Q: What does DFT (r2SCAN) give for interstitial O in amorphous InGaZnO4 of low density (5.53 g/cm³) (at a site where it rests at charge 0 as a peroxide ion, with O bonded to Zn at 2.06 Å, Ga at 2.28 Å, In at 2.38 Å, and O bonded to Zn at 2.01 Å, In at 2.19 Å, Fermi level at the conduction band minimum, against ½O2) (remark: a learned potential made the glass; not checked against measurements, and a related check on crystals missed; one site in one model)?
A: The energy of formation for charge state 0 is 0.60 eV and the energy of formation for charge state -2 is -0.83 eV.